Calculated properties

HfMoP in #189 by r²SCAN -> ρλ along the worst axis 40.6 ×10⁻¹⁶ Ω m²
CaMg8 in #139 by r²SCAN -> ρλ along the worst axis 14.2 ×10⁻¹⁶ Ω m²
Cu3Ni3Se8 in R-3m by r²SCAN -> ρλ along the worst axis 21.0 ×10⁻¹⁶ Ω m², transport spin polarization 42 %
La3PtN in #62 by r²SCAN -> ρλ along the worst axis 29.8 ×10⁻¹⁶ Ω m²
Ca5LaIn4 in #123 by r²SCAN -> ρλ along the worst axis 63.9 ×10⁻¹⁶ Ω m²
YScCTe in P63mc by r²SCAN -> ρλ along the worst axis 114 ×10⁻¹⁶ Ω m²
Ga2GeTe4 in I-42m by r²SCAN+rVV10 -> ρλ along the worst axis 348 ×10⁻¹⁶ Ω m²
DyTi2Ga4 in #139 by r²SCAN -> ρλ along the worst axis 25.1 ×10⁻¹⁶ Ω m²
Sc4BiAsTe2 in #10 by r²SCAN -> ρλ along the worst axis 28.9 ×10⁻¹⁶ Ω m²
Mg3RhAl3Ge2 in P-62m by r²SCAN -> ρλ along the worst axis 13.3 ×10⁻¹⁶ Ω m²
Ca4AuBiO in #107 by r²SCAN+rVV10 -> ρλ along the worst axis 58.8 ×10⁻¹⁶ Ω m²
Sr2Rh4GaSn3 in P-4m2 by r²SCAN -> ρλ along the worst axis 31.6 ×10⁻¹⁶ Ω m²
PbLaPaO2 in #107 by r²SCAN -> ρλ along the worst axis 59.5 ×10⁻¹⁶ Ω m², transport spin polarization -54 %
CaFeRuSi2 in I-4m2 by r²SCAN -> ρλ along the worst axis 24.1 ×10⁻¹⁶ Ω m², transport spin polarization 31 %
YZr3N4 in #65 by r²SCAN -> ρλ along the worst axis 10.3 ×10⁻¹⁶ Ω m²
Ag3ZnGaAl in P21/m by r²SCAN -> ρλ along the worst axis 16.5 ×10⁻¹⁶ Ω m²
Sc3MgPt2 in Pmc21 by r²SCAN -> ρλ along the worst axis 28.7 ×10⁻¹⁶ Ω m²
TiCu2Ga3 in #65 by r²SCAN -> ρλ along the worst axis 27.4 ×10⁻¹⁶ Ω m²
Hf5Al11 in #99 by r²SCAN -> ρλ along the worst axis 63.3 ×10⁻¹⁶ Ω m²
Sr5Ag5Zn2 in #12 by r²SCAN -> ρλ along the worst axis 24.9 ×10⁻¹⁶ Ω m²
Ag3InAl in #14 by r²SCAN -> ρλ along the worst axis 14.3 ×10⁻¹⁶ Ω m²
Hf2Rh3Sn in #164 by r²SCAN -> ρλ along the worst axis 15.0 ×10⁻¹⁶ Ω m²
Sr3Cu4Ga4 in #71 by r²SCAN -> ρλ along the worst axis 33.5 ×10⁻¹⁶ Ω m²
ZnGa3Sb4 in #121 by r²SCAN+rVV10 -> ρλ along the worst axis 27.5 ×10⁻¹⁶ Ω m²
Ti2TaPt in P42/mmc by r²SCAN -> ρλ along the worst axis 20.3 ×10⁻¹⁶ Ω m²
Gd2Ni2Sn in #65 by r²SCAN -> ρλ along the worst axis 30.3 ×10⁻¹⁶ Ω m²
FeOTe in Pmma by r²SCAN+rVV10 -> ρλ along the worst axis 337 ×10⁻¹⁶ Ω m²
CaNiSn4 in #63 by r²SCAN -> ρλ along the worst axis 43.7 ×10⁻¹⁶ Ω m²
Co3PdPt4 in #65 by r²SCAN -> ρλ along the worst axis 12.4 ×10⁻¹⁶ Ω m², transport spin polarization 46 %
Ba3Au2Al7 in #166 by r²SCAN -> ρλ along the worst axis 17.1 ×10⁻¹⁶ Ω m²
Sc4Rh2PtAu in #166 by r²SCAN -> ρλ along the worst axis 9.59 ×10⁻¹⁶ Ω m²
Ti6MoRu5 in Immm by r²SCAN -> ρλ along the worst axis 13.4 ×10⁻¹⁶ Ω m²